DFT results

Crystal, Space group, Case, Method, Remark, Result
rhombohedral titanium indium nitride (Ti₂In₂N), #166, "neutral oxygen at an interstitial site, 35-atom cell", r2SCAN, -, maximum host-atom displacement 0.714 angstrom
Mn6FeCo, P4/mmm, "Zn substituting for Co, 1 in 4", MACE-MPA-0 (machine-learned potential), -, substitutional energy 1.1 eV
Nb5S4, I4/m, -, PBEsol, -, density of states within about 0.4 eV of the Fermi energy 0.492 states/eV per atom
hexagonal strontium ruthenium germanide (SrRuGe₃), #194, "neutral interstitial germanium, 30-atom cell", v2-sregTM, "doubtful: the average over energy may be far from the value at the Fermi level itself, and can even change the other way", density of states within about 0.4 eV of the Fermi energy 0.246 states/eV per atom